{"compound": "BGO (Bi4Ge3O12)", "method": "r2SCAN+rVV10", "crystal density [g/cm³]": 7.22, "E_compound − E_competing phases [meV per atom]": -8, "atomisation energy per atom [eV/atom]": 4.63, "observed": "density 7.13 g/cm³ (cubic)"}
{"compound": "Ti8N5", "space_group": "No. 25", "system": "NSP calculation", "method": "DFT (r2SCAN)", "crystal density [g/cm³]": 4.99, "atomisation energy per atom [eV/atom]": 6.33, "density of states at the Fermi energy [per eV per atom]": 0.517}
{"compound": "PuB2O6", "space_group": "No. 15", "method": "r2SCAN+rVV10", "crystal density [g/cm³]": 5.39, "E_compound − E_competing phases [meV per atom]": -7, "atomisation energy per atom [eV/atom]": 6.38}
{"compound": "Zr2AlScN2", "space_group": "No. 194", "method": "DFT (r2SCAN)", "crystal density [g/cm³]": 5.31, "E_compound − E_competing phases [meV per atom]": 87, "atomisation energy per atom [eV/atom]": 6.26, "density of states at the Fermi energy [per eV per atom]": 0.45}
{"compound": "CuCd16Ge8Si8P31", "space_group": "P1", "method": "r2SCANh", "crystal density [g/cm³]": 4.33}
{"compound": "BeZnTe2", "space_group": "No. 122", "method": "r2SCAN+rVV10", "crystal density [g/cm³]": 5.46, "E_compound − E_competing phases [meV per atom]": 6, "atomisation energy per atom [eV/atom]": 3.14}
{"compound": "delta-Al3Ni2", "space_group": "No. 164", "method": "DFT (r2SCAN)", "crystal density [g/cm³]": 4.88, "E_compound − E_competing phases [meV per atom]": -25, "atomisation energy per atom [eV/atom]": 4.65, "density of states at the Fermi energy [per eV per atom]": 0.23, "observed": "density 4.9 g/cm³"}
{"compound": "Sm2Mo3O12", "space_group": "C2/c", "method": "hybrid DFT (HSE06)", "crystal density [g/cm³]": 5.35, "E_compound − E_competing phases [meV per atom]": 24, "observed": "Sm2Mo3O12 (phase not stated): density 5.36 g/cm³"}
{"compound": "AlZnMg6SbTe7", "space_group": "No. 6", "method": "r2SCAN+rVV10", "crystal density [g/cm³]": 4.05, "E_compound − E_competing phases [meV per atom]": 25, "atomisation energy per atom [eV/atom]": 3.13}
{"compound": "farringtonite Mg3(PO4)2", "space_group": "P21/c", "method": "DFT (r2SCAN)", "crystal density [g/cm³]": 2.76, "E_compound − E_competing phases [meV per atom]": -52, "atomisation energy per atom [eV/atom]": 5.52, "observed": "density 2.76 g/cm³ (farringtonite)"}
{"compound": "Nb3Bi2BaCsO12", "space_group": "No. 155", "method": "DFT (PBEsol)", "crystal density [g/cm³]": 5.60, "E_compound − E_competing phases [meV per atom]": 87}
{"compound": "Pb8Tb18TiI18", "space_group": "Cm", "method": "r2SCAN+rVV10", "crystal density [g/cm³]": 7.18, "E_compound − E_competing phases [meV per atom]": 52, "density of states at the Fermi energy [per eV per atom]": 0.21}
{"compound": "KAg3Zn2Cl8", "space_group": "P21/m", "method": "DFT (r2SCAN)", "crystal density [g/cm³]": 3.51, "E_compound − E_competing phases [meV per atom]": 11, "atomisation energy per atom [eV/atom]": 2.80}
{"compound": "ZrNb2S6", "space_group": "P63/mcm", "method": "r2SCAN+rVV10", "crystal density [g/cm³]": 4.22, "E_compound − E_competing phases [meV per atom]": 105, "atomisation energy per atom [eV/atom]": 5.53, "density of states at the Fermi energy [per eV per atom]": 0.32}
{"compound": "AmTe", "space_group": "No. 225", "method": "DFT (r2SCAN)", "crystal density [g/cm³]": 9.06, "E_compound − E_competing phases [meV per atom]": -175, "atomisation energy per atom [eV/atom]": 4.00, "density of states at the Fermi energy [per eV per atom]": 0.17}
{"compound": "TaS3", "space_group": "No. 12", "method": "r2SCAN+rVV10", "crystal density [g/cm³]": 6.02, "E_compound − E_competing phases [meV per atom]": 18, "atomisation energy per atom [eV/atom]": 5.34, "density of states at the Fermi energy [per eV per atom]": 0.07, "observed": "TaS3 (monoclinic, P21/m): density 6.2 g/cm³ (X-ray diffraction)"}